First-principles data

| crystal | symmetry | case | method | average distance from each atom to its closest neighbor [Å] | slab thickness between the outermost nuclei [Å] | shortest nearest-neighbor distance [Å] |
|---|---|---|---|---|---|---|
| monoclinic InGaAl2Sb4 | Cm, #8 | (010) slab, 6.6 Å thick layer | DFT-r2SCAN | 2.680 | 5.119 | 2.632 |